DFT results

In2Ga5Al [P-1] was studied in r²SCAN, where its states at the Fermi level per eV per atom of its element (In 5s) equals 0.10, its states at the Fermi level per eV per atom of its element (In 5p) equals 0.23, its states at the Fermi level per eV per atom of its element (Ga 4s) equals 0.072, its states at the Fermi level per eV per atom of its element (Ga 4p) equals 0.27 and its states at the Fermi level per eV per atom of its element (Al 3p) equals 0.20. Within r²SCAN, Al2AuCu [Pmm2] is found to have a states at the Fermi level per eV per atom of its element (Cu 3d) of 0.092, a states at the Fermi level per eV per atom of its element (Au 5d) of 0.074 and a states at the Fermi level per eV per atom of its element (Al 3p) of 0.22. Within r2SCAN+U, In2MnF5 [Pbcn] is found to have a states at the Fermi level per eV per atom of its element (Mn 3d) of 0.015, a states at the Fermi level per eV per atom of its element (In 5s) of 0.55, a states at the Fermi level per eV per atom of its element (In 5p) of 0.076 and a states at the Fermi level per eV per atom of its element (F 2p) of 0.053. CaLaBi [I4/mmm] was studied in r2SCAN+rVV10, where its states at the Fermi level per eV per atom of its element (Ca 3d) equals 0.24, its states at the Fermi level per eV per atom of its element (La 5d) equals 1.25, its states at the Fermi level per eV per atom of its element (La 4f) equals 0.14, its states at the Fermi level per eV per atom of its element (Bi 6s) equals 0.004 and its states at the Fermi level per eV per atom of its element (Bi 6p) equals 0.094. Within r²SCAN, Al6Au5Y3 [Pmmn] is found to have a states at the Fermi level per eV per atom of its element (Y 4d) of 0.74, a states at the Fermi level per eV per atom of its element (Au 5d) of 0.10 and a states at the Fermi level per eV per atom of its element (Al 3p) of 0.30. Ga2CuZr2 [C2/m] was studied in r²SCAN, where its states at the Fermi level per eV per atom of its element (Zr 4d) equals 0.72, its states at the Fermi level per eV per atom of its element (Cu 3d) equals 0.11, its states at the Fermi level per eV per atom of its element (Ga 4s) equals 0.011 and its states at the Fermi level per eV per atom of its element (Ga 4p) equals 0.18. Within r²SCAN, Ba3AcIr2O9 [P63/mmc] is found to have a states at the Fermi level per eV per atom of its element (Ba 5d) of 0.045, a states at the Fermi level per eV per atom of its element (Ac 6d) of 0.027, a states at the Fermi level per eV per atom of its element (Ac 5f) of 0.055, a states at the Fermi level per eV per atom of its element (Ir 5d) of 1.27 and a states at the Fermi level per eV per atom of its element (O 2p) of 0.24. AuCoY3 [C2/m] was studied in r²SCAN, where its states at the Fermi level per eV per atom of its element (Y 4d) equals 0.97, its states at the Fermi level per eV per atom of its element (Co 3d) equals 0.69 and its states at the Fermi level per eV per atom of its element (Au 5d) equals 0.075. Within r²SCAN, Pd6Li5Ge [Cmmm] is found to have a states at the Fermi level per eV per atom of its element (Pd 4d) of 0.13, a states at the Fermi level per eV per atom of its element (Ge 4s) of 0.049 and a states at the Fermi level per eV per atom of its element (Ge 4p) of 0.53. Ni2La4C5 [Pmm2] was studied in r²SCAN, where its states at the Fermi level per eV per atom of its element (La 5d) equals 0.71, its states at the Fermi level per eV per atom of its element (La 4f) equals 0.062, its states at the Fermi level per eV per atom of its element (Ni 3d) equals 0.25 and its states at the Fermi level per eV per atom of its element (C 2p) equals 0.21. Within r²SCAN, LaSc2 [R-3m] is found to have a states at the Fermi level per eV per atom of its element (La 5d) of 0.92, a states at the Fermi level per eV per atom of its element (La 4f) of 0.15 and a states at the Fermi level per eV per atom of its element (Sc 3d) of 1.20. GaIn6Mg12 [R-3] was studied in r²SCAN, where its states at the Fermi level per eV per atom of its element (In 5s) equals 0.12, its states at the Fermi level per eV per atom of its element (In 5p) equals 0.53, its states at the Fermi level per eV per atom of its element (Ga 4s) equals 0.16 and its states at the Fermi level per eV per atom of its element (Ga 4p) equals 0.34. Within r²SCAN, RhMnP [P-62m] is found to have a states at the Fermi level per eV per atom of its element (Mn 3d) of 0.27, a states at the Fermi level per eV per atom of its element (Rh 4d) of 0.31 and a states at the Fermi level per eV per atom of its element (P 3p) of 0.16. PdLa3Ge2 [Pnma] was studied in r²SCAN, where its states at the Fermi level per eV per atom of its element (La 5d) equals 0.48, its states at the Fermi level per eV per atom of its element (La 4f) equals 0.045, its states at the Fermi level per eV per atom of its element (Pd 4d) equals 0.11, its states at the Fermi level per eV per atom of its element (Ge 4s) equals 0.008 and its states at the Fermi level per eV per atom of its element (Ge 4p) equals 0.16. Within r2SCAN+U, RhNiAg2O4 [P2/m] is found to have a states at the Fermi level per eV per atom of its element (Ag 4d) of 0.11, a states at the Fermi level per eV per atom of its element (Ni 3d) of 0.16, a states at the Fermi level per eV per atom of its element (Rh 4d) of 1.41 and a states at the Fermi level per eV per atom of its element (O 2p) of 0.29. Within r²SCAN, Sn4PdCa [Cmmm] is found to have a states at the Fermi level per eV per atom of its element (Ca 3d) of 0.29, a states at the Fermi level per eV per atom of its element (Pd 4d) of 0.16, a states at the Fermi level per eV per atom of its element (Sn 5s) of 0.065 and a states at the Fermi level per eV per atom of its element (Sn 5p) of 0.36. Sn6PdBa2 [P-3m1] was studied in r²SCAN, where its states at the Fermi level per eV per atom of its element (Ba 5d) equals 0.22, its states at the Fermi level per eV per atom of its element (Pd 4d) equals 0.16, its states at the Fermi level per eV per atom of its element (Sn 5s) equals 0.061 and its states at the Fermi level per eV per atom of its element (Sn 5p) equals 0.36. Al2RhSc3 [P4/mmm] was studied in r²SCAN, where its states at the Fermi level per eV per atom of its element (Sc 3d) equals 0.44, its states at the Fermi level per eV per atom of its element (Rh 4d) equals 0.57 and its states at the Fermi level per eV per atom of its element (Al 3p) equals 0.15. Within r2SCAN+rVV10, Cu2Se [C2/m] is found to have a states at the Fermi level per eV per atom of its element (Cu 3d) of 0.066 and a states at the Fermi level per eV per atom of its element (Se 4p) of 0.22. Within r²SCAN, Ag8Au2Zn3 [P-1] is found to have a states at the Fermi level per eV per atom of its element (Ag 4d) of 0.041, a states at the Fermi level per eV per atom of its element (Au 5d) of 0.069 and a states at the Fermi level per eV per atom of its element (Zn 3d) of 0.005. AlAu4La2Si3 [P-4m2] was studied in r²SCAN, where its states at the Fermi level per eV per atom of its element (La 5d) equals 0.47, its states at the Fermi level per eV per atom of its element (La 4f) equals 0.096, its states at the Fermi level per eV per atom of its element (Au 5d) equals 0.092, its states at the Fermi level per eV per atom of its element (Al 3p) equals 0.24 and its states at the Fermi level per eV per atom of its element (Si 3p) equals 0.29. NiPd2Zn4 [I4/mmm] was studied in r²SCAN, where its states at the Fermi level per eV per atom of its element (Ni 3d) equals 0.47, its states at the Fermi level per eV per atom of its element (Pd 4d) equals 0.19 and its states at the Fermi level per eV per atom of its element (Zn 3d) equals 0.009. Ir6RhFe5 [Cmmm] was studied in r²SCAN, where its states at the Fermi level per eV per atom of its element (Fe 3d) equals 0.32, its states at the Fermi level per eV per atom of its element (Rh 4d) equals 0.66 and its states at the Fermi level per eV per atom of its element (Ir 5d) equals 0.55. Li4Y3US8 [R-3m] was studied in r²SCAN, where its states at the Fermi level per eV per atom of its element (Y 4d) equals 0.031, its states at the Fermi level per eV per atom of its element (U 6d) equals 0.032, its states at the Fermi level per eV per atom of its element (U 5f) equals 0.50 and its states at the Fermi level per eV per atom of its element (S 3p) equals 0.011.